{"formula": "potassium monoferrite", "sg": "#15", "xc": "r2SCAN+U", "calculated minimum direct band gap [eV]": 2.92}
{"formula": "Ba2PdO4", "sg": "I4/mmm", "xc": "r²SCAN", "E_f [eV per atom]": -2.0}